Computed values

Crystal  Space group  Case  Theory  Mean distance from Pd to its 13 nearest neighbours [Å]  Mean distance from Pt to its 13 nearest neighbours [Å]
Fe3CoPdPt  P2/m  1 + 1 superlattice  PBEsol  2.687  2.687